At the DFT-r2SCAN level, Cu2 Mn1 O1 Se3 Sn1 (space group #8) shows an atomic volume of 20 Å^3/atom.